At the HSE06 on r²SCAN geometries level, an O atom (neighbours In at 2.11 Å (which has 5 O), In at 2.12 Å (5 O), In at 2.13 Å (5 O); 2.81 Å from the defect) at an O vacancy (charge 0; the missing O was bonded to 1 In, 1 Ga and 1 Zn; nearest metals Ga at 1.7 Å, Zn at 1.8 Å, In at 2.4 Å, Zn at 3.2 Å and In at 3.4 Å) in amorphous InGaZnO4 (remark: such values missed their lab check; a learned potential made the glass) shows an electric quadrupole coupling constant C_Q of the O-17 nucleus of 6.28 MHz and an electric-field-gradient (EFG) asymmetry η of 0.47.